crystal & space group & functional & density [g/cm^3] & nearest-neighbor distance averaged over all atoms [Å] & cell parameter a [Å] & lattice parameter b [Å] & cell length c [Å] & mean separation ⟨d⟩ between germanium and its 12 closest neighbors [Å] \\
\hline
SnSr₆GeO₂ & Imm2 & PBEsol & 4.804 & 2.695 & 7.150 & 10.10 & 7.168 & 3.579 \\